Computed values

## CoZrSi (Pnma)
r2SCAN results
ΔH_f: -0.81 eV/atom

## ScHfNiRh5 (P4/mmm)
r2SCAN results
ΔH_f: -0.66 eV/atom

## CuNa2BN2 (I4/mmm)
HSE06, of the electrons alone, at long wavelengths results
double refraction: 0.665
n: 2.022

## ordered Na0.5Li2.5As (P4/mmm)
r2SCAN, of the electrons alone, at long wavelengths results
n: 2.670
double refraction: 0.002

## tristrontium tellurate (Sr3TeO6) (R-3)
r2SCAN, of the electrons alone, at long wavelengths results
n: 1.841
double refraction: 0.014

## WNi4P16 (C2/c)
r2SCAN results
ρ_calc: 4.99 g/cc
formation energy ΔE_cp relative to the most competing phases: 12 meV/atom
cohesive energy of the solid: 4.16 eV/atom
DOS at E_F: 0.39 per eV per atom

## PdTeI (P42/mmc)
r2SCAN+rVV10 results
V/N: 29.3 A^3/atom

## BeTi2 (I4/mcm)
PET-MAD, harmonic (on a structure that the potential relaxed and DFT didn't) results
lowest Γ-point optical phonon frequency from a machine-learned potential (negative if imaginary): -194 cm⁻¹
ω_max(Γ) (MLIP, no LO-TO splitting): 764 cm⁻¹
MLIP-predicted frequency of the softest cell-doubling mode (negative for an unstable mode): -194 cm⁻¹
most negative phonon frequency (MLIP, 0 if no imaginary modes): -194 cm⁻¹
phonon ω_max (MLIP): 770 cm⁻¹

## AlMoTi2 (Fm-3m)
PBEsol, fully quasi-harmonic results
mean linear thermal expansion coefficient at 300 K (full QHA, PBEsol): 7.5 ppm/°C

## GaReSi (P4/nmm)
r2SCAN results
ΔH_f: -0.33 eV/atom

## CdPbSe2 (R-3m)
r2SCAN+rVV10 results
ΔH_f: -0.66 eV/atom

## LiPtSn (F-43m)
r2SCAN results
⟨σ_abs⟩/V over the 700–1350 nm band for a small sphere in H₂O: 2.6 μm² per μm³
⟨σ_abs⟩/V over the 400–700 nm band for a small sphere in H₂O: 35.5 μm² per μm³

## AuMnK2As (P4/nmm)
r2SCAN+rVV10 results
V/N: 26.2 A^3/atom

## BiLiTe2 (I41/amd)
r2SCAN results
largest principal effective mass of holes: 0.41 m₀
energy separation to the next band at the valence band maximum: 0.49 eV
minimum CB to CB+1 separation ΔE_min around the CBM: 0.03 eV
smallest energy separation to the next band among states near the valence band maximum: 0.00 eV
conduction-band complexity factor from r2SCAN: 22.9

## Zn3GeP2S2 (Pmc21)
HSE06 results
calculated minimum direct band gap: 1.49 eV
ρ_calc: 4.08 g/cc
formation energy ΔE_cp relative to the most competing phases: 15 meV/atom

## Sc2Pr2SrO7 (I4/mmm)
r2SCAN results
remark: without LO-TO splitting
highest optical phonon frequency at Γ: 697 cm⁻¹